Na$_{2}$CdTe (Fm$\bar{3}$m, #225) was studied in r²SCAN+rVV10, where its bulk modulus equals 23 GPa.
LaIrSb (Pnma, #62) was studied in r²SCAN, where its net magnetic moment equals 0.0 μB/atom.
Mg$_{4}$Pd$_{3}$Bi (R$\bar{3}$m, #166) was studied in r²SCAN, where its volume equals 19 Å³/atom.
AgMnF5 (C2/c, no. 15) was studied in r²SCAN, where its volume equals 14 Å³/atom.